According to DFT-HSE06, LuSc3O6 (space group R3) has a computed band gap of 6.19 eV.